First-principles data

hydroxylated β-Ga2O3(010), with 5.8 terminal OH and 5.8 bridging OH per nm², reaction O-H* + Ga(NMe2)3 → O-Ga(NMe2)2* + HNMe2 (first ligand exchange), 1.37 nm² cell
functional: rev-vdW-DF2//r²SCAN+rVV10
remark: not checked against measurements; a surface atom is also pulled from its site; other bonds change too
overall reaction energy, from separated reactants to separated products: -1.38 eV
desorption energy of the gaseous product: 0.08 eV

Pd₂Si in P6̄2m, no. 189, structure type Fe₂P, tensile axis ∥ [0001], other σij = 0
functional: r²SCAN
transverse strain ε_[21̄1̄0] under an applied tensile strain of 1%: -0.4 %
transverse strain ε_[21̄1̄0] under an applied tensile strain of 2.5%: -0.9 %
transverse strain ε_[21̄1̄0] under an applied tensile strain of 5%: -1.8 %
transverse strain ε_[21̄1̄0] under an applied tensile strain of 7.5%: -2.6 %
transverse strain ε_[21̄1̄0] under an applied tensile strain of 10%: -3.3 %

Ge at the Σ13 (510)[001] symmetric tilt grain boundary in bcc Mo, best interstitial site found, one segregated atom per 0.76 nm² of boundary plane
functional: r²SCAN
remark: this method missed its lab check
E_seg vs. substitutional solute in bulk Mo (E_seg < 0: segregation favored): -0.67 eV

a-Ga-Zn-O (cation ratio Ga:Zn = 5:1), Ga atom (bonded to 4 O; 2.77 Å from the defect) at interstitial H (charge -1; as H on metal; nearest metals Ga at 1.7 Å, Ga at 1.8 Å, Ga at 2.8 Å, Ga at 3.0 Å and Ga at 3.6 Å)
functional: r²SCAN
remark: such values missed their lab check; a learned potential made the glass; usually not the lowest form at this charge; includes a lasting rearrangement of the glass
C_Q(⁷¹Ga): 22.2 MHz
electric field gradient asymmetry parameter: 0.48

Ge in Fd-3m, ordered alloy with Zn on 1 of 16 Ge sites, neutral Ge15Zn cell of symmetry F-43m, in tension along [111], other stresses relaxed
functional: r²SCAN
remark: on a k-mesh that may miss the band edges
theoretical energy gap Eg at 12.5% elongation (top of the filled states to bottom of the empty states, vanishing if the solute adds free electrons or holes): 0.00 eV
theoretical energy gap Eg at 15% elongation (top of the filled states to bottom of the empty states, vanishing if the solute adds free electrons or holes): 0.00 eV
theoretical energy gap Eg at 17.5% elongation (top of the filled states to bottom of the empty states, vanishing if the solute adds free electrons or holes): 0.00 eV
theoretical energy gap Eg at 20% elongation (top of the filled states to bottom of the empty states, vanishing if the solute adds free electrons or holes): 0.00 eV
theoretical energy gap Eg at 22.5% elongation (top of the filled states to bottom of the empty states, vanishing if the solute adds free electrons or holes): 0.00 eV

individual tungsten adatom on a two-monolayer pseudomorphic molybdenum film on Ru(0001)
functional: transition-state theory on PBEsol
remark: not checked against measurements; the adatom is partly embedded, or the surface buckles under it; the added element's arrangement is assumed; the prefactor is assumed, and may be tenfold off
k_hop,2 per path, second-easiest direction (T = 25 °C): 2.8e+06 s⁻¹
k_hop,2 per path, second-easiest direction (T = 100 °C): 6.7e+07 s⁻¹
k_hop,2 per path, second-easiest direction (T = 250 °C): 2.7e+09 s⁻¹
k_hop,2 per path, second-easiest direction (T = 400 °C): 2.2e+10 s⁻¹

SiF₃-NHSi(CH₃)₃ + H2O + H₃PO₄ (aq), TS3 of Si-N hydrolysis, SiCN cluster model, 3 further explicit waters, etchant at 1 mol/L, associative path; at this point: Si-O forms
functional: ωB97M-V/SMD//B3LYP-D4
Wiberg bond index of the Si–N bond to the leaving group: 0.50
IAO net charge q(Si) of the central atom: 2.00 e
IAO atomic charge on the departing N atom: -0.93 e
Wiberg bond index of the forming Si–O bond: 0.05

HfS2 (P-3m1) with Ta on 2.08% of the Hf sites (3.1×10²⁰ cm⁻³), bulk layered crystal, periodic array of neutral dopants, at the undoped r2SCAN+rVV10 lattice, no spin-orbit coupling
functional: LAK on r²SCAN+rVV10 geometries
remark: not checked against measurements; its carriers are neither clearly free nor bound
total magnetic moment per dopant: 0.93 μ_B
local magnetization on Ta: 0.33 μ_B
spin magnetic moment on the atoms coordinating Ta: 0.00 μ_B